DFT results

the reaction Al(CH3)2Cl* → Al(CH3)2* + Cl* on Al/Ni-terminated NiAl(110) precovered with 7.5 CH3 per nm², 0.94 nm² cell by rev-vdW-DF2 (remark: the layer has a lower arrangement that the search missed; the barrier may be far too high, as the path may not begin at the reactant's lowest pose; the layer rearranges into a higher form than its reference, and a lower one may exist) → Al–Cl distance in the transition state, breaking bond 3.03 Å, imaginary frequency of the transition state (magnitude, rigid slab) 42 1/cm, total net Bader charge of the adsorbed species in the TS geometry -0.21 e, zero-point energy contribution to the forward activation barrier 0.03 eV